DFT results

crystal & space group & system & theory & remark & top zone-centre optical mode [cm⁻¹] \\
\hline
Sc$_{3}$InGaN$_{5}$ & Imm2 & - & HSE06 & without LO-TO splitting & 676 \\
AuCuGa & P3m1 & - & MACE-MPA-0 (machine-learned potential) & without LO-TO splitting & 176 \\
Zr2CuAs4 & P-4m2 & +0.75% biaxial strain in the (001) plane & MACE-MPA-0 (machine-learned potential) & without LO-TO splitting & 215 \\
Na2ThAu2Se4 & C2/m & - & PET-MAD-S 1.6 (machine-learned potential) & without LO-TO splitting & 192 \\
VW$_{3}$CN$_{3}$ & Pmm2 & - & PET-OMat-S (machine-learned potential) & without LO-TO splitting & 682 \\
LaCoAl5 & P4/mmm & at 6 GPa & HSE06 & without LO-TO splitting & 411 \\
TiSnPtS$_{6}$ & R3 & - & SevenNet-0+D3(BJ) (machine-learned potential) & doubtful: it relaxed to a cell whose proportions differ from the given one's by over 8%; without LO-TO splitting & 330 \\
Ti$_{6}$AgGe & P$\bar{6}$m2 & - & PET-OMat-S (machine-learned potential) & without LO-TO splitting & 254 \\
Ti$_{2}$In & P6$_{3}$/mmc & - & PBEsol & without LO-TO splitting & 275 \\
KAcPb$_{2}$Se$_{4}$ & I4/mmm & - & r2SCAN & without LO-TO splitting & 191 \\
rhombohedral V$_{2}$O$_{3}$ & - & +1% biaxial strain in the (11-20) plane & r2SCAN & doubtful; without LO-TO splitting & 556 \\
BeZn3TeS3 & R3m & - & HSE12 & without LO-TO splitting & 507 \\
BaPd$_{2}$Sn$_{2}$ & C2/m & - & r2SCAN & without LO-TO splitting & 178 \\
Mg$_{2}$Cu$_{3}$S$_{4}$Te & R3m & -3% uniaxial strain along [0001] & r2SCAN & without LO-TO splitting & 411 \\
CdPbS$_{2}$ & P4/mmm & - & r2SCAN & without LO-TO splitting & 179 \\
Cd$_{2}$OS & P3m1 & - & SevenNet-l3i5 (machine-learned potential) & without LO-TO splitting & 372 \\
Sr$_{4}$PbSe$_{5}$ & I4/m & on the lattice of Sr4PbS5 & PBEsol & without LO-TO splitting & 187 \\
Pb$_{2}$CdSnTe$_{4}$ & R3m & +2% uniaxial strain along [0001], other dimensions held & SevenNet-l3i5 (machine-learned potential) & without LO-TO splitting & 119 \\
ScY$_{4}$N$_{5}$ & I4/m & - & PBEsol & without LO-TO splitting & 503 \\
Pt7Ni2 & P-31m & - & HSE06 & without LO-TO splitting & 206 \\
C49 TiSi2 & Cmcm & - & PBEsol & without LO-TO splitting & 466 \\
MgCN$_{2}$ & P6$_{3}$/mmc & - & PBEsol & without LO-TO splitting & 2279 \\
YTiN & P4/nmm & - & PBEsol & without LO-TO splitting & 526 \\
WAl & P4/mmm & - & PBEsol & without LO-TO splitting & 334 \\